Crystal, Case, Functional, Remark, Neutral Hf removal energy at frozen geometry [eV]
bare amorphous HfO2, "recoil ejection of Hf from the surface, kick along the outward normal to the Hf atom, which has 5 Hf-O bonds to the surface and lies 1.85 Å below the highest atom, 1.19 nm² cell at 0 K", r2SCAN+rVV10 on r2SCAN geometries, not checked against measurements; a learned potential made the glass, 23.67